Computed values

We ran ωB97M-V/SMD//B3LYP-D4 on Si–As bond cleavage in SiH$_{2}$(OH)–AsH$_{2}$ (cluster model of As-doped Si) by aqueous NH$_{2}$O⁻ (microsolvated by 3 extra waters, 1 mol/L etchant, associative route) (remark: this method missed its lab check; the change with temperature is unreliable) and found that its largest free energy barrier at 80 °C measured from the reactants or any preceding minimum is 35.5 kJ mol⁻¹ and its per-bond log10 TST rate (rate in s⁻¹) for 1 M etchant at T = 80 °C is 7.6.
When a Ga atom (neighbours O at 1.90, 1.92, 1.93, 1.97 and 2.00 Å; nearest metal Zn at 2.96 Å; 3.78 Å from the defect) at an O vacancy (charge +2; the missing O was bonded to 2 Ga and 1 Zn; nearest metals Zn at 1.7 Å, Ga at 2.2 Å, Ga at 2.6 Å, Ga at 3.1 Å and Zn at 3.1 Å) in a-GaZnO (Ga:Zn = 2:1) is calculated with r2SCAN meta-GGA (remark: such values missed their lab check; a learned potential made the glass; includes a lasting rearrangement of the glass), the gallium-71 quadrupolar coupling C_Q is 17.2 MHz and the asymmetry parameter η of the electric field gradient tensor is 0.80.